monoclinic NbPtS₄ [C2/m, No. 12], at 3 GPa by PBE+D3(BJ) → average volume per atom 19 Å^3/atom
tetragonal Sr₂MgWO₆, -3.6% biaxial strain in the (001) plane by GLLB-SC → computed direct band gap 5.358 eV; vs experiment: unstrained Sr2MgWO6 (I4/m): optical gap = 3.6 eV (onset of absorption, approximate)
ScBiFe2O6 [P4/mmm] by PET-OMat-S (machine-learned potential) (remark: without LO-TO splitting) → highest phonon wavenumber at q = 0 (without LO–TO splitting) 733 cm^-1
Pb5GeSi2 [Cm] by LDA → computed Eg 0.0 eV